First-principles data

Task: estimate the LAK on r2SCAN geometries result for Si3Ge in the P-4m2 structure with 3.12% substitution of Ge by B (3.8×10²⁰ cm⁻³) (ordered alloy phase, periodic dopants in the neutral charge state, undoped r2SCAN lattice vectors, spin-orbit effects omitted) (remark: not checked against measurements).
Answer: hole Fermi energy measured down from the top of the valence band 0.180 eV and distance of the Fermi level below the bottom of the conduction band 1.111 eV

Q: What does scalar-relativistic r2SCAN give for the isolated neutral La–Pt diatomic system (lowest electronic state found, head-on collision, vs. center-of-mass energy) (remark: not checked against measurements; r2SCAN's free La atom has a configuration that isn't the lowest in ωB97M-V; lacks spin-orbit coupling, which matters here)?
A: The distance of closest approach r0 at E = 1 eV is 1.784 Å, the distance of closest approach r0 at E = 3 eV is 1.741 Å, the distance of closest approach r0 at E = 10 eV is 1.637 Å, the distance of closest approach r0 at E = 30 eV is 1.473 Å and the distance of closest approach r0 at E = 100 eV is 1.243 Å.

Q: What does DFT (r2SCAN) give for interstitial B at the (114)[1-10] symmetric tilt grain boundary in C11b WSi2 (one solute atom per 0.82 nm²) (remark: not checked against measurements)?
A: The ground-state-site segregation energy from an interstitial site in bulk WSi2 (negative if energetically favourable) is -2.25 eV.

Q: What does LAK on r2SCAN geometries give for SiGe (F-43m) with P on 1.56% of the Si sites (3.7×10²⁰ cm⁻³) (ordered alloy, periodic array of neutral dopants, at the undoped r2SCAN lattice, no spin-orbit coupling) (remark: not checked against measurements)?
A: The rms electron–impurity matrix element times supercell volume at momentum transfer 0.57 Å⁻¹, 0.04 eV from the band edge is 11 eV Å³.

Task: estimate the PBEsol on HSE06 geometries result for the V_Hf defect in ferroelectric orthorhombic hafnium oxide (charge -3, spin 1/2, about C1 symmetry, nucleus: O with 2 Hf at 2.11 to 2.12 Å and 1 O at 2.20 Å, with the most spin) (remark: this charge is never the stable one; the electron may be partly the host's own).
Answer: a_iso(¹⁷O) -26.3 MHz, ¹⁷O dipolar hyperfine coupling T (A∥ = a_iso + 2T) -101 MHz, nuclear quadrupole coupling constant of ¹⁷O -10.4 MHz and spin density integrated over the atom's Voronoi cell 0.670 electrons

Task: estimate the DFT (r2SCAN) result for an O atom (bonded to 2 Ga and 1 Zn; 3.58 Å from the defect) at interstitial H (charge +1; as a hydroxyl; nearest metals Ga at 2.4 Å, Zn at 2.6 Å, Ga at 2.6 Å, In at 2.7 Å and In at 2.7 Å) in amorphous InGaZnO4 cooled from the melt at 270 K/ps (remark: such values missed their lab check; a learned potential made the glass).
Answer: ¹⁷O quadrupole coupling C_Q (eQV_zz/h) 5.42 MHz and electric field gradient asymmetry parameter 0.39

Q: What does DFT (r2SCAN) give for cleavage along the (110) plane of cubic barium fluoride (Fm-3m) (C1 (fluorite) crystal structure) (remark: this method missed its lab check; leaves out plastic flow and lattice trapping)?
A: The Griffith K_Ic for the least tough crack-front direction is 0.262 MPa m^0.5 and the Griffith fracture toughness K_Ic (max. over crack front orientations) is 0.263 MPa m^0.5.

Task: estimate the harmonic transition-state theory on RPBE//rev-vdW-DF2 result for [Al(CH3CH(CH2)CH3)2(acac)](ad) → [Al(CH3CH(CH2)CH3)(acac)](ad) + CH3CH(CH2)CH3(ad) on RhAl(110) (Al/Rh termination) (acac: acetylacetonate) (remark: only an estimate, as no saddle converged).
Answer: 300 °C reverse rate constant per site at unit coverages, log10(k/s⁻¹) 1.3 and log10 of the reactive sticking coefficient at 300 °C -23.5

Task: estimate the DFT (r2SCAN) result for an isolated 0.64 nm thick (110) slab of cubic IrAl (Pm-3m) (slab of 3 atomic layers, ordered F adlayer (7.9 atoms/nm²) on the top surface) (remark: not checked against measurements).
Answer: E_ads per F atom (vs. ½ F2, negative = exothermic, ZPE excluded) -3.57 eV

Task: estimate the PBE0-D3(BJ)//ωB97X-D3(BJ) result for the gas-phase dissociative electron attachment e⁻ + CuCp(py) → CuCp⁻ + pyridine (py: pyridine) (remark: not checked against measurements; a structure keeps a stray imaginary mode).
Answer: 0 K thermochemical limit for the reaction 0.77 eV

Q: What does DFT (r2SCAN) give for an Ru atom inserted into amorphous Si4O5N2 (q = +3, midgap Fermi level, mean over the most stable site in each supercell) (remark: not checked against measurements; a learned potential made the glass)?
A: The solution energy relative to bulk Ru is 8.51 eV and the insertion energy relative to an isolated Ru atom is 2.24 eV.

Q: What does transition-state theory on r2SCAN+rVV10 give for the reaction Si-N + NH3 → Si-NH2 + H-N of one molecule with one Si-N bond in non-crystalline SiOCN with 11 atom % H (represented by Si40O40N18C10H14) (one typical scissile bond of 1.73 Å, first coordination shell of the attacked Si: 2 O, 1 N, 1 C, of the leaving N: 3 Si at 116° and 118° from the bond) (remark: not checked against measurements; the glass is a bond-switching model; the attacked bond doesn't fully break; a higher saddle may lie on the way; no tunnelling or back reaction)?
A: The base-10 logarithm of the ZPE-inclusive rate prefactor in s⁻¹ at 900 °C is 10.6.

Q: What does CCSD(T)//PBE0-D3(BJ) give for the gas-phase reaction BF3(NH2Me) → BF3 + MeNH2?
A: The bond strength as the dissociation enthalpy at T = 298 K is 105.9 kJ mol⁻¹.

Task: estimate the RPBE//rev-vdW-DF2 result for the reaction AlClI* → AlI* + Cl* on Al-terminated θ-CuAl2(001) (remark: this method puts whole depositions too far uphill).
Answer: reaction energy for separately adsorbed reactants and products 0.15 eV

Task: estimate the transition-state theory on r2SCAN+rVV10 result for the reaction [C7H5O]* + Hf(NMe2)4 → NMe2* + [C7H5O]Hf(NMe2)3* (Hf(NMe2)4 = tetrakis(dimethylamido)hafnium) at a full inhibitor layer of benzaldehyde (bound by benzaldehyde → C7H5O* + ½ H2; 2.0 per nm²) on clean (110) surface of tungsten (A = 1.48 nm², P = 10 Pa) (remark: not checked against measurements; an unconfirmed saddle; with estimated vibrations).
Answer: log10 A (s⁻¹), reaction from the adsorbed state, 250 °C 13.1 and log10 of the rate constant from the adsorbed state in s⁻¹ at 250 °C 4.4

Task: estimate the transition-state theory on optB88-vdW//r2SCAN+rVV10 result for bis(ethylcyclopentadienyl)ruthenium adsorbed on a full inhibitor layer of pentanenitrile (bound by BuCN → C5H8N* + ½ H2; 2.5 per nm²) on clean (0001) surface of ruthenium (1.57 nm² supercell) (remark: not checked against measurements; with estimated vibrations).
Answer: Arrhenius desorption activation energy of the intact molecule at 250 °C 0.95 eV, log10 of the first-order rate constant for molecular desorption in s⁻¹ at 150 °C 6.9, log10 of the first-order rate constant for molecular desorption in s⁻¹ at 250 °C 9.1 and log10 of the first-order rate constant for molecular desorption in s⁻¹ at 350 °C 10.5

Q: What does ωB97M-V/SMD//B3LYP-D4 give for the HF-aided aqueous reaction of water with the SiO2 model cluster Si(OH)F2-OSiH3 that breaks the Si–O bond (1 M etchant, 3 more waters treated explicitly, associative channel) (remark: this method missed its lab check)?
A: The free energy of the pre-reaction complex with respect to the isolated reactants at 25 °C is 19.4 kJ mol⁻¹, the ΔG‡(TS1) vs. separated reactants (Si–O formation, 25 °C) is 40.1 kJ mol⁻¹, the ΔG for forming the first intermediate, an adduct, from the separate reactants at 25 °C is 28.0 kJ mol⁻¹, the ΔG(separated reactants → TS2) at 25 °C with 3 H transfers in TS2 is 50.2 kJ mol⁻¹, the Gibbs free energy of the second intermediate (adduct) relative to the separated reactants at 25 °C is 39.0 kJ mol⁻¹ and the G(TS3, H transfer) − G(isolated reactants) at 25 °C is 51.6 kJ mol⁻¹.

Q: What does r2SCAN+rVV10//rev-vdW-DF2 give for TiH(NH2)F* → TiH(NH2)* + F* on N/Ti-terminated TiN(100) (remark: the same calculation in rev-vdW-DF2 missed its lab check)?
A: The forward barrier Ea,fwd, referenced to the adsorbed reactant is 1.55 eV.

Task: estimate the rev-vdW-DF2 result for the band of the antisymmetric C-H stretch of CH3 bonded to C (the lower in wavenumber of 2 such; 2 modes per cell) at the reacting site after the step O-H* + Hf(MeCp)2Me(OMe) → O-Hf(MeCp)2(OMe)* + CH4 on α-cristobalite SiO2(101) with 4.9 single silanols per nm² (1.6 nm² cell) (remark: such values missed their lab check in r2SCAN+rVV10; the product may have lower forms).
Answer: harmonic freq. (intensity-weighted avg.) 2998 1/cm

Q: What does binary-encounter-Bethe (BEB) theory on Hartree-Fock orbitals with an ωB97M-V threshold give for gaseous AlCl (name: aluminium monochloride) (remark: not checked against measurements)?
A: The maximum total electron-impact ionization cross section is 6.76 Å² and the E(σ_max) for electron-impact ionization is 56 eV.

Q: What does DFT (r2SCAN) give for oxygen interstitial defect in amorphous In-Ga-Zn oxide of metal composition In:Ga:Zn = 5:1:3 (at a site where it rests at charge 0 as a peroxide ion, with O bonded to Zn at 2.02 Å, Zn at 2.03 Å, In at 2.40 Å, and O bonded to In at 2.13 Å, In at 2.14 Å) (remark: a learned potential made the glass; not checked against measurements, and a related check on crystals missed; a single hole may be bound too weakly; one site in one model; includes a lasting rearrangement of the glass)?
A: The effective correlation energy U_eff is -0.20 eV.

Q: What does DD-r2SCAN give for the (Al_Zr + V_O) complex in monoclinic zirconia (P2_1/c) (energetically preferred configuration in each charge state) (remark: a doubtful electronic state; not checked against measurements)?
A: The trap level Et − Ev (+1/0) is 4.58 eV, the pressure derivative of the (+1/0) level position above the valence-band maximum is 7 meV/GPa and the pressure coefficient of the (+1/0) transition level relative to the conduction band, as depth below the CBM is -5 meV/GPa.

Task: estimate the r2SCAN+rVV10 with HSE06 band edges result for the Al_B defect in h-boron nitride (P6_3/mmc) (Δμi = 0 for all elements, relative to the elemental phases) (remark: not converged with the cell's size; not checked against measurements).
Answer: defect formation energy with EF halfway between the VBM and CBM 2.39 eV and favoured charge state with the Fermi energy at the middle of the band gap 0.00 e

Q: What does r2SCAN-D4//ωB97X-D3(BJ) give for the gas-phase electron-impact dissociative ionization e + Mg(OH)2 → Mg(OH)⁺ + OH + 2e (remark: not checked against measurements)?
A: The 0 K thermochemical limit for the reaction is 11.95 eV.

Task: estimate the ωB97M-V/SMD//B3LYP-D4 result for the cleavage of the In–O bond by H2SO4 in water for the In(OH)2(H2O)-OIn(OH)2(H2O) cluster model of In2O3 (3 extra explicit H2O, [preassociated etchant] = 1 M, via initial coordination of the entering group to the metal) (remark: this method missed its lab check; the metal has fewer neighbors than in many solids, so may react far more easily than its film; the metal may hold too few waters; ωB97M-V's barriers on metals are below measured ones; forms with a further bridge, which can be much lower, were left out).
Answer: gas-phase electronic energy component of the Gibbs free energy of activation at 25 °C 82.8 kJ mol⁻¹, implicit solvation contribution to the free energy barrier at 25 °C -19.0 kJ mol⁻¹, ΔZPVE term in ΔG‡ (25 °C) -4.8 kJ mol⁻¹, thermal enthalpy component of the free energy barrier at 25 °C -2.6 kJ mol⁻¹ and entropy correction (-TΔS) to the Gibbs activation energy at 25 °C 4.5 kJ mol⁻¹

Q: What does LDA on r2SCAN+rVV10 geometries give for Mg_Al at the 180° (21-30) domain wall in wurtzite AlN (IDB* inversion domain boundary, kinks every 2½ unit cells, wall step by motion of these kinks, defect charge -1, 1 defect per 123 Å² of wall) (remark: not checked against measurements; uncorrected for its images' field, which can attract the wall)?
A: The domain-wall binding energy of the defect (positive = bound) is 0.079 eV and the absolute energy difference between the two domains is 0.000 eV.

Task: estimate the r2SCAN molecular dynamics result for the recoil ejection of Br from the surface of H/Si(100)-(2×1) (1 H per dimer atom, then H → Br at 5.1 nm⁻²) (bromine at the very top of the slab, attached through 1 Br–Si bond, recoiling perpendicularly outward, 0 K, 1.18 nm² cell) (remark: this method missed its lab check on differences between elements' cohesive energies; from the kinematics of one elastic head-on hit from behind, so not a sputtering threshold).
Answer: minimum incident He ion energy to reach the recoil threshold 26.4 eV, minimum incident Ne ion energy to reach the recoil threshold 7.46 eV, minimum incident Ar ion energy to reach the recoil threshold 5.41 eV, minimum incident Kr ion energy to reach the recoil threshold 4.81 eV, minimum incident Xe ion energy to reach the recoil threshold 5.11 eV and minimum electron kinetic energy needed to reach the recoil threshold 152 keV

Task: estimate the rev-vdW-DF2 result for the reaction CH2CCHCCH* → CHCCHCCH* + H* on Mo(321) (remark: this method missed its lab check).
Answer: forward barrier Ea,fwd, referenced to the adsorbed reactant 0.39 eV and apparent activation energy relative to the gas-phase reactant -5.57 eV

Task: estimate the r2SCAN+rVV10 result for the etch step *NbF3 + *F → NbF4(g) (the Nb is an adatom, and takes F from the terrace) on Nb(110) with 3.3 F per nm² on its terrace (1.23 nm² cell) (remark: not checked against measurements; a higher saddle may lie on the way; the initial surface has a lower form; the open-shell product is less sure).
Answer: maximum energy climb along the path through desorption, from any state to a later one 3.74 eV

Task: estimate the HSE06 on r2SCAN geometries result for an O atom (bonded to 3 In; 2.96 Å from the defect) at interstitial H (charge -1; as H on metal; nearest metals In at 1.7 Å, Ga at 2.9 Å, In at 3.0 Å, In at 3.4 Å and In at 3.4 Å) in amorphous In-Ga-Zn-O (In:Ga:Zn = 3:1:2) (remark: such values missed their lab check; a learned potential made the glass; usually not the lowest form at this charge).
Answer: ¹⁷O quadrupole coupling C_Q (eQV_zz/h) 6.52 MHz

Task: estimate the ωB97M-V/SMD//B3LYP-D4 result for the aqueous cleavage of the In-O bond of In(OH)2(H2O)-OGa(OH)2(H2O) (a cluster model of an oxide of In, Ga, Zn or Sn, such as IGZO or ITO) by HF (3 extra explicit H2O, [etchant] = 1 M, incoming ligand coordinates to the metal first) (remark: this method missed its lab check; the metal has fewer neighbors than in many solids, so may react far more easily than its film; the metal may hold too few waters; ωB97M-V's barriers on metals are below measured ones; forms with a further bridge, which can be much lower, were left out).
Answer: gas-phase electronic energy component of the Gibbs free energy of activation at 25 °C 65.9 kJ mol⁻¹, implicit solvation contribution to the free energy barrier at 25 °C -20.9 kJ mol⁻¹, ΔZPVE term in ΔG‡ (25 °C) -4.5 kJ mol⁻¹, thermal enthalpy component of the free energy barrier at 25 °C -2.3 kJ mol⁻¹ and entropy correction (-TΔS) to the Gibbs activation energy at 25 °C 3.9 kJ mol⁻¹

Q: What does DFT-LDA give for perovskite-structured BaSnO3 ((111) layer biaxially strained by -2%, C2/c space group) (remark: not checked against measurements; its symmetry isn't settled)?
A: The E(strained) − E(stress-free) is 57.1 meV per formula unit and the in-plane stress (σxx + σyy)/2 (tensile positive) is -6.9 GPa.